{"compound": "rubidium aluminum vanadium oxide RbAlVO₄", "space_group": "Cm, monoclinic", "method": "PBE+U", "net magnetization [μB/atom]": 0.00}
{"compound": "CrNbCSi", "space_group": "R3m", "system": "+2% biaxial strain in the (0001) plane", "method": "WC", "net magnetization [μB/atom]": 0.10}
{"compound": "L12-ordered AuNi₃", "method": "PBE", "net magnetization [μB/atom]": 0.40, "experiment": "Ni0.75Au0.25 (alloy, Fm-3m): saturation moment per atom 0.32 μB (quenched solid solution, from saturation magnetisation extrapolated to 0 K)"}
{"compound": "LuYCo₄ intermetallic", "space_group": "F4̄3m, cubic", "system": "uniaxial ε_[110] = +2%, ε⊥ = 0", "method": "PBE", "net magnetization [μB/atom]": 0.63}
{"compound": "CuZr intermetallic", "space_group": "Pm3̄m, cubic", "method": "PBE", "remark": "doubtful", "net magnetization [μB/atom]": 0.19}
{"compound": "Pb2TiTaO6", "space_group": "Pmm2", "system": "at 1.5 GPa", "method": "PBEsol", "net magnetization [μB/atom]": 0.06}
{"compound": "magnesium molybdenum iron oxide Mg₂Mo₂FeO₈", "space_group": "Cmce, orthorhombic", "method": "r2SCAN", "net magnetization [μB/atom]": 0.15}
{"compound": "Fe₃Co₄PtPd₄ intermetallic", "space_group": "Pmm2, orthorhombic", "system": "-1.5% biaxial strain parallel to (010)", "method": "r2SCAN", "net magnetization [μB/atom]": 1.54}